Formula  Symmetry  measured  Functional  Result
Ga2S2Te  I41md, No. 109  -  r²SCAN+rVV10  ρ 4.32 g/cc; decomposition energy ΔE_d (compound minus competing phases) -18 meV atom⁻¹; atomisation energy per atom 3.61 eV per atom
HfMoO4  Cmmm, No. 65  -  r²SCAN+U, with HSE06's ε∞  static k value 25.1
Mn3O6Te  R-3, No. 148  density = 5.19 g/cm³ (Mg3TeO6 type, pycnometry)  HSE06 hybrid DFT  calculated lowest direct bandgap 2.69 eV; ρ 5.33 g/cc; decomposition energy ΔE_d (compound minus competing phases) 15 meV atom⁻¹
Tl2BaTe2  P-3m1  -  r²SCAN+rVV10  bulk modulus B_0 21 GPa
Ba2InSe5Y  Cmc21, No. 36  -  HSE06 with spin-orbit coupling where it matters, at 300 K  conduction-band DOS effective mass from HSE06 0.27 m₀
Ta3Si2  P4/mbm  -  r²SCAN, from the optical spectrum  plasma frequency of the conduction electrons 4.22 eV
PrPdAl  P-62m  -  isotropic Eliashberg theory in r²SCAN  T_c (isotropic Migdal–Eliashberg) 0.9 K
B2K3O6Sc  Pnnm, No. 58  -  r²SCAN0  high-frequency relative permittivity 2.67; frequency of the lowest Γ-point optical mode 54 1/cm; maximum zone-center phonon frequency with LO-TO splitting 1378 1/cm